Calculated properties

We ran a mean-field microkinetic model on rev-vdW-DF2 (worse than guessing on published processes) on thermal atomic layer deposition of copper on Cu(111) from Cu(hfac)(cod) and NH3, dosed in that order (doses: 10 Pa for 2 s then 100 Pa for 10 s, with 5 s purges, cod: 1,5-cyclooctadiene, hfac: hexafluoroacetylacetonate) (remark: this model missed its lab check; the precursor already loosens a ligand as it lands; the model has no sink for the precursor's carbon, so any that stays limits growth; saturation is unsure, as dense layers rebuild the surface; no growth of Cu, with solid C favoured; that may be false, as this functional puts deposition too far uphill; not yet steady) and found that its net Cu GPC at 200 °C is 0.060 atoms/nm².